First-principles data

| compound | space group | system | method | remark | result | observed |
|---|---|---|---|---|---|---|
| α-Ga2O3 | R-3c | interstitial Cu, charge +1 | HSE06 | rough, as an atom is too loosely held to be harmonic | force constant k of the Cu–O stretch (6 nearest O atoms) 3.3 eV/Å²; force constant k of the Cu–Ga stretch (2 nearest Ga atoms) 7.8 eV/Å² | - |
| monoclinic zirconium dioxide | P2₁/c, monoclinic | vacancy on the oxygen sublattice paired with yttrium replacing zirconium, charge +1, on the O site with 3 Zr at 2.05 to 2.16 Å, atom: Y with 6 O at 2.16 to 2.31 Å, part of the defect | HSE06 ΔSCF on r2SCAN geometries | such values missed their lab check, which had only other elements | Y 3d core-level shift with respect to Y_Zr in the -1 charge state 0.84 eV | - |
| amorphous Ga-Zn oxide (Ga:Zn = 5:1) | - | O atom (bonded to 3 Ga; 3.04 Å from the defect) at interstitial H (charge +1; as a hydroxyl; nearest metals Ga at 2.3 Å, Zn at 2.3 Å, Ga at 2.7 Å, Ga at 3.0 Å and Ga at 3.6 Å) | HSE06 on r2SCAN geometries | such values missed their lab check; a learned potential made the glass | ¹⁷O quadrupole coupling C_Q (eQV_zz/h) 5.85 MHz | - |
| CCHCH₂O(ads) → CCHCHO(ads) + H(ads) on the Pt(111) surface | - | - | harmonic transition-state theory on r2SCAN+rVV10//rev-vdW-DF2 | the same calculation in rev-vdW-DF2 missed its lab check on barriers | log10 of the forward rate constant in s⁻¹ at 200 °C 9.4; log10 of the forward rate constant in s⁻¹ at 300 °C 10.0; log10 of the forward rate constant in s⁻¹ at 400 °C 10.4; log10 kb (s⁻¹ per site, unit coverages) at 300 °C 2.3 | - |
| SiH3(NMe2) adsorbed on AlN(10-10), with one F on each top Al and one H on each top N | - | not dissociated, surface concentration 1.08E14 cm-2 | r2SCAN+rVV10 | - | slab deformation energy 0.01 eV; ΔE_def of the adsorbate 0.03 eV; interaction energy between the distorted adsorbate and distorted surface -0.57 eV; nonlocal correlation contribution to the adsorption energy (dispersion) -0.29 eV | - |
| amorphous In-Ga mixed oxide with a molar In-to-Ga ratio of 2:1 | - | O atom (bonded to 3 In and 1 Ga; 2.67 Å from the defect) at an O vacancy holding one H (charge +1; as H on metal; the missing O was bonded to 2 In and 1 Ga; nearest metals In at 1.9 Å, Ga at 2.0 Å, In at 2.5 Å, In at 3.4 Å and In at 3.4 Å) | HSE06 on r2SCAN geometries | such values missed their lab check; a learned potential made the glass | ¹⁷O quadrupole coupling C_Q (eQV_zz/h) 2.45 MHz | - |
| platinum dialuminide | Fm3̄m, cubic | fluorite-type, under 8 GPa hydrostatic compression | RPBE | - | cell parameter a 5.865 angstrom | PtAl2 (cF12, Fm-3m) at ambient pressure: a = 5.92 Å |
| a 4-atom Zn cluster on bare InP(110) | - | lowest form found, unreacted with the surface | PBEsol | the same calculation in r2SCAN+rVV10 missed its lab check; the flat form isn't level | energy per atom above the bulk-metal reference 0.56 eV; cluster binding energy per atom with respect to atoms in vacuum (> 0 if bound) 1.03 eV; E_frag (2 + 2 atoms, fragments adsorbed) 0.24 eV | - |
| the reaction CH3OH* → CH2OH* + H* on Ir(111) precovered with 1.9 (Cp) per nm² | - | 1.61 nm² cell | rev-vdW-DF2 | not checked against measurements; the layer has a lower arrangement that the search missed | reaction energy with each species adsorbed separately -0.23 eV | - |
| the aqueous cleavage of the Si-O bond of Si(OSiH3)2(OH)-OH (a cluster model of SiO2) by water (helped by H3PO4) | - | 3 further explicit waters, etchant at 1 mol/L, associative path | PBE0-D3(BJ)/SMD//B3LYP-D4 | this method missed its lab check | overall free-energy barrier ΔG‡ (25 °C, largest climb from the reactants or any earlier minimum) 77.3 kJ/mol; log10 of the pseudo-first-order Eyring rate constant per bond in s⁻¹ at 25 °C and 1 mol/L etchant -0.7 | - |
| gaseous CdBr2 | - | name: cadmium dibromide | binary-encounter-Bethe (BEB) theory on G0W0 levels//ωB97X-D3(BJ) | this method missed its lab check | maximum of the total ionization cross section σ_ion(E) for electron collisions 12.8 Å² | - |
| AlH₃Cl_ads + Cu_ads → AlH₂Cl_ads + CuH_ads on the θ-CuAl₂(101) surface terminated by both Al and Cu | - | - | harmonic transition-state theory on r2SCAN+rVV10//rev-vdW-DF2 | the same calculation in rev-vdW-DF2 missed its lab check on barriers; the saddle is only one stage's, and another may be higher; DFT didn't follow the whole path | lg(kf/s⁻¹) at 200 °C, site-normalised, unit coverages 9.1; lg(kf/s⁻¹) at 300 °C, site-normalised, unit coverages 9.7; lg(kf/s⁻¹) at 400 °C, site-normalised, unit coverages 10.2; log10 kb (s⁻¹ per site, unit coverages) at 300 °C 7.4 | - |
| homogeneous gas reaction SiBr₄ + GeH₂ → GeH₂BrSiBr₃ (bond insertion) | - | - | ωB97X-D3(BJ) | - | r(Si···Br) in the product (cleaved bond) 3.68 angstrom; BO_Mayer(Si–Br) of the broken bond in the product 0.04; newly formed Si–Ge bond distance in the product 2.35 angstrom; Si-Ge Mayer BO (bond formed, product) 0.93; newly formed Ge–Br bond distance in the product 2.30 angstrom; Ge-Br Mayer BO (bond formed, product) 1.01 | - |
| rock-salt MgO with 1 Zr for Mg and 1 Mg vacancy in 16 formula units | - | lowest arrangement found, stress-free, space group I4/mmm | r2SCAN+rVV10 | not checked against measurements | average length of the bonds to magnesium 2.100 angstrom; shortest Mg–ligand distance 1.976 angstrom; Mg-site ECoN 5.8; maximum Mg displacement from the ideal position 0.14 angstrom; average length of the bonds to zirconium 2.077 angstrom; shortest Zr–ligand distance 2.047 angstrom | - |
| a-In–Ga–Zn–O with cation ratio In:Ga:Zn = 3:2:1 | - | Ga atom (bonded to 4 O; 3.20 Å from the defect) at interstitial H (charge -1; as a hydroxyl; nearest metals Zn at 2.4 Å, Ga at 2.4 Å, Ga at 2.5 Å, Ga at 2.7 Å and In at 2.9 Å) | r2SCAN | not checked against measurements; a learned potential made the glass; metals trap two of the electrons, and in HSE06 such forms are almost never as stable as charge +1; includes a lasting rearrangement of the glass; without the cell's charged background, about 0.2 eV higher per unit of positive charge; with the core hole its sign may differ | initial-state ΔBE(Ga 1s) vs. the Ga mean in the defect-free film -0.18 eV; initial-state Ga 1s core-level shift (CLS) from the same atom's binding energy in the pristine structure 0.04 eV | - |
| palladium silicide | P6̄2m, hexagonal | Fe₂P prototype, [0001] tensile loading, all other stresses zero | r2SCAN | past the first instability in r2SCAN | min. phonon freq. (12.5% tensile strain, small-supercell q-points, excl. Γ acoustic modes, imaginary if < 0) -0.45 THz; min. phonon freq. (15% tensile strain, small-supercell q-points, excl. Γ acoustic modes, imaginary if < 0) -2.05 THz; min. phonon freq. (22.5% tensile strain, small-supercell q-points, excl. Γ acoustic modes, imaginary if < 0) -3.88 THz; min. phonon freq. (35% tensile strain, small-supercell q-points, excl. Γ acoustic modes, imaginary if < 0) -5.37 THz | - |